EtSH adsorbed on Pt(111), with a quarter layer of O in fcc hollows (2×2), adsorbed as the whole molecule, 0.94 per square nanometre | vdW-DF2 | shortest S-Pt bond length between adsorbate and surface 2.45 Å